1. tetragonal Be4Cu2PtIr (I4/mmm): r2SCAN net magnetic moment μ 0.00 μB/atom
2. trigonal Mo4PoTe7 (P-3m1): r2SCAN+rVV10 net magnetic moment μ 0.00 μB/atom
3. hexagonal Zr2S (P63/mmc): r2SCAN+rVV10 net magnetic moment μ 0.00 μB/atom
4. rhombohedral SnThLi3As3 (R-3m): HSEsol net magnetic moment μ 0.00 μB/atom
5. triclinic V4Mg4SiP15O48 (P1): r2SCAN+U (remark: the magnetic order is undecided) net magnetic moment μ 0.15 μB/atom
6. triclinic Hg4Mg11GeTe16 (P1): HSEsol net magnetic moment μ 0.00 μB/atom
7. tetragonal Be5CaN4 (I-4): r2SCAN net magnetic moment μ 0.00 μB/atom
8. orthorhombic Mg7CaO8 (Fmmm): HSE06 net magnetic moment μ 0.00 μB/atom
9. MgHg2Cd8RuS12 (P1): r2SCAN+rVV10 net magnetic moment μ 0.00 μB/atom
10. tetragonal Pt4BaSi2 (P4/mmm): r2SCAN net magnetic moment μ 0.00 μB/atom
11. cubic In7Cl9 (Pa-3): r2SCAN+rVV10 net magnetic moment μ 0.00 μB/atom
12. trigonal Zr6CN (P-31c): r2SCAN net magnetic moment μ 0.00 μB/atom
13. monoclinic V2TiO6 (Cm): r2SCAN+U net magnetic moment μ 0.00 μB/atom
14. hexagonal Sc6Rb2Te9 (P63/mcm): r2SCAN+rVV10 net magnetic moment μ 0.00 μB/atom
15. tetragonal Sn2BiLi3O8 (P43212): r2SCAN net magnetic moment μ 0.00 μB/atom
16. monoclinic FeBiCl4 (C2/m): r2SCAN net magnetic moment μ 0.00 μB/atom
17. Ti16N15 (P4/mmm): r2SCAN net magnetic moment μ 0.00 μB/atom
18. tetragonal Be4Ca3P4F2 (I4/mmm): r2SCAN net magnetic moment μ 0.00 μB/atom
19. PtCu8 (P-3m1): r2SCAN net magnetic moment μ 0.00 μB/atom
20. rhombohedral Sc2GeS (R-3m): r2SCAN net magnetic moment μ 0.00 μB/atom
21. La4N2S3 (Pnnm): r2SCAN net magnetic moment μ 0.00 μB/atom
22. orthorhombic NdInO3 (neodymium indium oxide) (Pnma): r2SCAN (remark: 4f moments left out) net magnetic moment μ 0.00 μB/atom
23. CaCuMnO4 (Pmc21): r2SCAN+U net magnetic moment μ 0.29 μB/atom
24. SrLaSc3RuSn2 (P4/mmm): r2SCAN net magnetic moment μ 0.10 μB/atom
25. cubic Ta2Ir2Sr3KO12 (Pn-3): r2SCAN net magnetic moment μ 0.05 μB/atom
26. tetragonal Cu4MgP2 (P42/mnm): r2SCAN net magnetic moment μ 0.00 μB/atom
27. Nb5MoC6 (Cmcm): LDA net magnetic moment μ 0.00 μB/atom
28. tetragonal Nb2TaCuBa2O10 (P4/mmm): r2SCAN net magnetic moment μ 0.00 μB/atom
29. orthorhombic As4S3 (tetraarsenic trisulfide) (Pnma): HSE06+D3 net magnetic moment μ 0.00 μB/atom
30. rhombohedral SnPbSr2Te4 (R-3m): r2SCAN net magnetic moment μ 0.00 μB/atom
31. monoclinic Zr3Cd2O8 (C2/m): r2SCAN net magnetic moment μ 0.00 μB/atom
32. trigonal ZnCd3Ti11Mg6CsB30 (P31m): PBEsol net magnetic moment μ 0.00 μB/atom